First-principles data

A hydrogen-on-nitrogen substitution (HN) in YAl3N4 (Cm) (ordered alloy, 2a site coordinated by 2 Al and 2 Y at an average distance of 1.99 Å) was studied in r2SCAN, where its shortest H–Al separation, defect charge +2 equals 1.81 angstrom, its magnitude of the H displacement from its lattice site for defect charge +2 equals 0.25 angstrom, its shortest H–Al separation, defect charge +1 equals 1.71 angstrom, its magnitude of the H displacement from its lattice site for defect charge +1 equals 0.49 angstrom, its shortest H–Al separation, defect charge 0 equals 1.69 angstrom and its magnitude of the H displacement from its lattice site for defect charge 0 equals 1.44 angstrom.